First-principles data

Ta<sub>2</sub>YB<sub>6</sub> (space group P6/mmm)
functional: r²SCAN
intensity reflection coefficient at 450 nm: 46 %
intensity reflection coefficient at 550 nm: 47 %
intensity reflection coefficient at 633 nm: 50 %
intensity reflection coefficient at 650 nm: 51 %

ScAgBaSe<sub>2</sub>S (space group Cmcm)
functional: r²SCAN
mean Ag Bader volume: 19.0 Å3
mean Ba Bader volume: 26.3 Å3
mean Sc Bader volume: 11.2 Å3
mean Se Bader volume: 32.4 Å3
mean S Bader volume: 25.7 Å3

InAuMgCa (space group Cmc2<sub>1</sub>)
functional: r²SCAN
unscreened Drude plasma energy: 4.35 eV
smallest principal Drude plasma energy ħω_p: 3.60 eV
lowest plasmon excitation energy: 10.40 eV
localized surface plasmon resonance quality factor −ε<sub>1</sub>/ε<sub>2</sub> at 633 nm: 0.05
solar absorptance α<sub>s</sub> (opaque): 38 %
luminous transmittance T<sub>lum</sub> for a 10 nm thin film: 22 %

Ti3TaC2 (space group R-3m)
functional: r²SCAN
crystal density: 7.22 g/cm3

In<sub>5</sub>ScLa<sub>6</sub> (space group P2/m)
functional: r²SCAN
DOS at E<sub>F</sub>: 0.80 per eV per atom

CaGaGe (space group Pnma)
functional: r²SCAN
per-atom electron population of the occupied Ge(4p) states: 3.3
germanium 4p band centre (filled states only, Fermi level at zero): -3.05 eV

Tl2CuCdCl6 (space group I4/m)
functional: r²SCAN+U+rVV10
mean Tl Bader volume: 30.2 Å3
mean Cu Bader volume: 10.9 Å3
mean Cd Bader volume: 15.4 Å3
mean Cl Bader volume: 27.0 Å3

PdMoTi<sub>2</sub> (space group Fm-3m)
functional: r²SCAN
unscreened Drude plasma energy: 3.59 eV
lowest plasmon excitation energy: 10.23 eV
solar absorptance α<sub>s</sub> (opaque): 36 %
luminous transmittance T<sub>lum</sub> for a 10 nm thin film: 12 %
mean imaginary part of the interband dielectric function from 800 to 2500 nm: 59